Calculated properties

BLYP run on Ba2SrFe2PbO9 [P-3m1] finished: net magnetic moment μ = 0.5 μB/atom
HSE06 hybrid DFT run on InAl3BAs5(11-20) surface [R3m, No. 160], film 5.9 angstroms in thickness finished: CBM depth below vacuum = 4.4 eV
HSE06 hybrid DFT run on FrSnTe3 [P-1, No. 2] finished: volume per atom = 47 Å3/atom
optB88-vdW run on Rh3Cu [I4/mmm] (remark: doubtful: it includes the strain energy of another functional's geometry) finished: formation energy from the elements = 0.1 eV atom⁻¹
PET-OMat-S (machine-learned potential) run on Co5Ge3 [P63/mcm, No. 193] finished: volume per atom = 13 Å3/atom
HSE06 hybrid DFT run on Na5CuO2S [P4/mmm], Ag substituting for Cu, 1 in 4 (remark: doubtful: it includes the strain energy of another functional's geometry) finished: substitution energy = 0.9 eV
r2SCAN+rVV10 run on Cs2I3BrF2 [I4mm, No. 107] finished: CBM effective mass = 0.41 m_e
rev-vdW-DF2 run on aluminum telluride(010) surface [Cc, No. 9], film 19.0 angstroms in thickness finished: calculated Eg = 1.1 eV; vs experiment: bulk Al2Te3 (phase not stated): band gap 2.5 eV